Computed values

According to r²SCAN, Sn2O3 (P21/c) has an effective mass of electrons of 0.89 m_0.

According to revPBE+D3(BJ), Mg5ZnO6 (C2/m) has an effective mass of electrons of 0.33 m_0.

According to PBE+D3, InGa5Se4S2 (Cm) (+3.6% biaxial strain in the (100) plane, other dimensions held) has an effective mass of electrons of 0.12 m_0.

At the GGA-PBE level, YSc6InN8 (Cmmm) (biaxial ε_∥ = +3%, (001) plane) shows an effective mass of electrons of 0.28 m_0.

According to PBE+U, Pb3ZrTi2O9 (Cmm2) (+6.75% [010]/[100] shear strain) has an effective mass of electrons of 0.34 m_0.

At the DFT-LDA level, BaCaHf2O6 (Amm2) shows an effective mass of electrons of 0.63 m_0.

At the r²SCAN level, La2GeSiO7 (Cm) shows an effective mass of electrons of 0.55 m_0.

At the GGA-PBE level, InAlGaN3 (Cm) shows an effective mass of electrons of 0.15 m_0.

According to GGA-PBEsol, ZrSiO4 (P21/c) has an effective mass of electrons of 0.98 m_0.

According to GGA-PBE, MgZnHfSiO6 (R3) has an effective mass of electrons of 0.41 m_0.

At the GGA-PBE level, ZrSi2O6 (C222) shows an effective mass of electrons of 0.64 m_0.

According to DFT-LDA, ScAlO3 (R-3c) has an effective mass of electrons of 2.21 m_0.

At the GGA-PBEsol level, ScAl2N3 (P63mc) shows an effective mass of electrons of 0.88 m_0.

At the mBJ level, cubic perovskite CaTiO3 shows an effective mass of electrons of 0.74 m_0.

According to GGA-PBE, Sr2ZrTiO6 (Amm2) (Amm2 symmetry before relaxation) (remark: doubtful) has an effective mass of electrons of 0.80 m_0.

According to r²SCAN, Sc2Al3B3N8 (Pm) (pressure: 8 GPa) (remark: doubtful) has an effective mass of electrons of 1.60 m_0.